Simulation summary

DFT-r2SCAN run on In2AgSb (P4/mmm) finished: enthalpy of formation = 0.13 eV/atom
DFT-PBEsol run on ZrTi5N8 (Cmmm) finished: enthalpy of formation = -1.43 eV/atom
DFT-HSE06 run on MgIn2O4 (Cmce) finished: enthalpy of formation = -1.84 eV/atom
DFT-r2SCAN run on Pd2CuIn (P4/mmm) finished: enthalpy of formation = -0.43 eV/atom
DFT-PBEsol run on Zr2TiRh3 (Immm) finished: enthalpy of formation = -0.81 eV/atom
OFR2 run on CsNaCd2Sb2 (P-3m1) (remark: doubtful: it includes the strain energy of another functional's geometry) finished: enthalpy of formation = -0.42 eV/atom
rev-vdW-DF2 run on CP2OSe2 (P212121) finished: enthalpy of formation = 0.45 eV/atom
DFT-r2SCAN run on GdCu2O4 (I41/a) (remark: doubtful: the cell's symmetry or starting geometry may have kept it from a lower structure) finished: enthalpy of formation = -1.86 eV/atom
PET-OMAD-S (machine-learned potential) run on RbCuZnS2 (Cmme) finished: enthalpy of formation = -0.77 eV/atom
rev-vdW-DF2 run on CeOI2 (R3m) finished: enthalpy of formation = -2.32 eV/atom
r2SCAN+SOC run on Y4Sn3Si5 (C2) (remark: doubtful: it includes the strain energy of another functional's geometry) finished: enthalpy of formation = -0.43 eV/atom
SevenNet-0 (machine-learned potential) run on BaLaO6I (P312) finished: enthalpy of formation = -1.95 eV/atom
MS-PBEl run on V3Mn4Si (R-3m) (remark: doubtful: it includes the strain energy of another functional's geometry) finished: enthalpy of formation = -0.42 eV/atom
AM05 run on Ru6In5Sn (Cmmm) (remark: doubtful: it includes the strain energy of another functional's geometry) finished: enthalpy of formation = 0.07 eV/atom
DFT-r2SCAN run on Hg2Be3SSe4 (R3m) finished: enthalpy of formation = -0.57 eV/atom
DFT-HSE06 run on SnGeSSe (Pmmn) (remark: doubtful: it includes the strain energy of another functional's geometry) finished: enthalpy of formation = -0.22 eV/atom
AM05 run on FeBiO (R-3m) (remark: doubtful: it includes the strain energy of another functional's geometry) finished: enthalpy of formation = -0.45 eV/atom
DFT-HSE06 run on IrPtSi2 (Pmc21) finished: enthalpy of formation = -0.90 eV/atom
PET-OMat-S (machine-learned potential) run on Mg2Hg4Se5S (P1) finished: enthalpy of formation = -0.53 eV/atom
DFT-PBEsol run on Cu3Sn2Sb (P4/mmm) finished: enthalpy of formation = 0.22 eV/atom
DFT-HSE06 run on SbSeO (I4/mmm) (remark: doubtful: it includes the strain energy of another functional's geometry) finished: enthalpy of formation = -0.61 eV/atom
PET-OMat-S (machine-learned potential) run on Rh3NiAl6 (Amm2) finished: enthalpy of formation = -0.78 eV/atom
PET-OMat-S (machine-learned potential) run on Co4Ga3Sn (P4/mmm) finished: enthalpy of formation = -0.14 eV/atom
MACE-MPA-0 (machine-learned potential) run on ZrTiSe4 (C2/m) finished: enthalpy of formation = -1.06 eV/atom
DFT (LDA) run on LiPtNiGa (F-43m) finished: enthalpy of formation = -0.58 eV/atom
DFT-r2SCAN run on MgGeZnSe3 (P3m1) finished: enthalpy of formation = -0.69 eV/atom
r2SCAN+rVV10 run on BaPbNCl (Pmm2) finished: enthalpy of formation = -0.78 eV/atom
r2SCAN+rVV10 run on TaCu (P21/m) finished: enthalpy of formation = 0.12 eV/atom
PET-OMat-S (machine-learned potential) run on AuIn2SnBi (P3m1) finished: enthalpy of formation = -0.05 eV/atom
optB88-vdW run on ScAl6BSb8 (P3m1) (remark: doubtful: it includes the strain energy of another functional's geometry) finished: enthalpy of formation = -0.10 eV/atom
WC run on Sr3Mg2Ag2As4 (P-3m1) (remark: doubtful: it includes the strain energy of another functional's geometry) finished: enthalpy of formation = -0.94 eV/atom
PET-OMAD-S (machine-learned potential) run on Al4BAs5 (I-4m2) finished: enthalpy of formation = -0.23 eV/atom